Computed values

At the r2SCAN level, tetragonal PdWZr₆ (I4/mmm) (cell parameters taken from Nb₆WPd) shows a bulk modulus of 201 GPa.

According to r2SCAN, tetragonal Al₂SeSn (I4̄2d) has a bulk modulus of 53 GPa.